compound; symmetry; method; result
GdBiFe2O6; Pmn2_1; r2SCAN meta-GGA; magnetic moment 0.7 μB per atom
KMnCl3; Pm-3m; r2SCAN+U; magnetic moment 0.0 μB per atom
Hg6O3Br; P-1; r2SCAN+D4; formation energy -0.3 eV per atom
RbKPtC2; Pnma; r2SCAN+rVV10; volume 25 Å³ per atom